DFT results

otherwise H-covered Si(001)-2×1, band of the scissor of SiH2 bonded to Ge and Si (one mode per cell) at the reacting site after the step Si2H6(g) → Si2H5* + H* (at the two atoms of one dimer (bare Si and bare Ge)), 2.4 nm² cell by rev-vdW-DF2 (remark: not checked against measurements; the product may have lower forms) -> infrared intensity (per cell, field normal to the surface) 11 km/mol
α-cristobalite SiO2(101) surface with 4.9 NH2/nm², band of the rock of CH3 bonded to N (mixed with the rock of CH3 bonded to C; the higher in wavenumber of 2 such; 2 modes per cell) at the reacting site after the step N-H* + Hf(NEtMe)4 → N-Hf(NEtMe)3* + HNEtMe, 1.6 nm² supercell by DFT (PBEsol) (remark: not checked against measurements; one of several forms of this termination; the product may have lower forms; rough, from few k-points) -> infrared intensity (per cell, summed over both in-plane directions) 150 km/mol